First-principles data

Formula; Space group; System; Theory; Remark; Result
O vacancy close to the GaN(0001)/Al₂SiO₅ interface; -; interface 1: Ga-polar GaN (0001) vs. amorphous Al₂SiO₅, site 3.3 Å inside the Al₂SiO₅, bonded to 2 Al + 1 Si; HSE06; "one site in one model; this method missed its lab check"; isotropic Si-29 hyperfine coupling constant of the atom with the largest spin density, charge state +1 -465.7 MHz
MoN; Pnma; Re migration by the vacancy mechanism, on Mo's site, paired with a vacancy of Mo, axes b < c < a; RPBE on r²SCAN geometries; "not checked against measurements; the perfect host can distort, which makes this less sure"; impurity–vacancy binding energy (positive if attractive) 0.23 eV
Sn impurity at the Ru(0001)/Ti(0001) CSL interface; -; one impurity atom per 1.01 nm², near-coincidence match of 16:13 surface cells, in-plane rotation 13.9°, misfit accommodated by straining the titanium 2.2% and 2.2%; r²SCAN; "this method missed its lab check; an idealized interface, with no sites tried inside the Ti; the conductor would break within itself first"; "Rice-Wang change in work of separation per solute atom, solute on the Ti fracture surface (negative if embrittling) -1.01 eV; change in the Griffith work of interfacial separation due to the solute (solute on the Ti fracture surface) -0.16 J m⁻²"
alpha-quartz SiO₂; -; Naᵢ–C_Si center, ground-state structure at each charge state q; HSE06; not checked against measurements; "(+/0) CTL above the VBM 5.53 eV; dε(+1/0)/dP, referenced to the VBM 226 meV/GPa; pressure coefficient of EC − ε(+1/0) -121 meV/GPa"
amorphous In-Ga oxide (In:Ga = 1:2); -; "O atom (neighbours Ga at 1.88 Å (which has 5 O), In at 2.16 Å (5 O), In at 2.20 Å (5 O), Ga at 2.20 Å (5 O); 1.39 Å from the defect) at an O vacancy (charge 0; the missing O was bonded to 2 In and 2 Ga; nearest metals In at 1.8 Å, Ga at 2.1 Å, Ga at 2.1 Å, In at 2.6 Å and Ga at 3.3 Å)"; r²SCAN ΔSCF; "not checked against measurements; a learned potential made the glass"; O 1s chemical shift in binding energy, referenced to the average of all O sites in the defect-free film 0.20 eV
gaseous Sn(NHMe)(NEtMe); -; name: (ethylmethylamido)(methylamido)tin; binary-encounter-Bethe (BEB) theory on G0W0 levels//ωB97X-D3(BJ); not checked against measurements; "total electron-impact ionization cross section at 8 eV 0.0164 Å²; total electron-impact ionization cross section at 10 eV 0.834 Å²; total electron-impact ionization cross section at 12 eV 2.04 Å²; total electron-impact ionization cross section at 15 eV 4.44 Å²; total electron-impact ionization cross section at 20 eV 9.40 Å²; total electron-impact ionization cross section at 30 eV 16.2 Å²"
bulk crystalline SrF₂; Fm-3m; etch reaction SrF2(s) + Hdmae(g) → SrF(dmae)(g) + HF(g) (dmae = 2-dimethylaminoethoxide); rev-vdW-DF2//r²SCAN+rVV10; only r2SCAN+rVV10 has a lab check's verdict; ΔE_rxn per atom removed (overall reaction) 4.49 eV
Pb-doped InGaZnO₄ (R3m, 6.25% of Zn sites, 7.7×10²⁰ cm⁻³); -; layered crystal, Ga and Zn never sharing a layer, neutral dopant supercell, cell not relaxed after doping (undoped r2SCAN lattice), m site; r²SCAN; not checked against measurements; "relative c-axis expansion expected on cell optimization 0.818 %; linear strain transverse to c on releasing the cell constraint 0.169 %; linear lattice strain per unit dopant concentration 5.02 Å³; calculated lattice-strain component of ΔEg upon doping -0.056 eV"
SiH₂CH₃–H bond-breaking step SiH₃CH₃* → SiH₂CH₃* + H* on Si-terminated t-MoSi₂(112) with 6.5 CH₃ nm⁻² preadsorbed; -; periodic surface cell of 1.24 square nanometres; RPBE//rev-vdW-DF2; "the surface itself rearranges; the layer rearranges into a lower form than its reference; the layer has a lower arrangement that the search missed; the barrier may be far too high, as the path may not begin at the reactant's lowest pose; counts from the reactant's rearranged layer; the top may be too high, as its layer is in a higher form than the reactant's; may include a further rebuilding of the surface; the barrier may be far too high, as the top wasn't joined to the reactant; no saddle, as the path falls straight to the products; the reactant is unbound in this method, so this means little"; Ea along the proposed path (from the adsorbed reactant) 1.57 eV
HfZrO4; Pc; Si on Hf's site next to a vacancy of O, polar orthorhombic phase, Hf and Zr in alternate (001) planes, charge +1, spin 1/2, on the O site with 2 Hf and 2 Zr at a mean 2.19 Å, about C1 symmetry, nucleus: Zr with 6 O at 2.04 to 2.26 Å, 3.49 Å from the atom with the most spin; HSE06; "hardly checked against measurements for such a metal; this charge is never the stable one; the orbital term is left out, and may be large; the isotropic part lacks core polarization"; Zr-91 spin-dipolar hyperfine constant A_dip (A∥ = A_iso + 2A_dip) -13.2 MHz
lone Mn adatom at a step of V(110) whose edge runs along a close-packed row; -; -; transition-state theory on r²SCAN+rVV10 with PBEsol's prefactor; "this method missed its lab check on barriers; the program warned about an electronic state; functionals disagree on its spin; the prefactor is assumed, and may be tenfold off"; "step-edge exchange rate per path for adatom descent at 25 °C 48000 s⁻¹; step-edge exchange rate per path for adatom descent at 100 °C 1.7e+06 s⁻¹; step-edge exchange rate per path for adatom descent at 250 °C 9.5e+07 s⁻¹; step-edge exchange rate per path for adatom descent at 400 °C 8.9e+08 s⁻¹"
nitrogen replacing O at the (1̄11) twin boundary in monoclinic HfO₂; -; substituting for O 0.3 Å from the boundary plane, charge state -1, 1 solute per 1.32 nm²; r²SCAN; "not checked against measurements; no finite-size charge correction; the two grains differ in potential"; segregation energy E_seg (zero: solute substituting in bulk HfO₂, negative: bound) -0.14 eV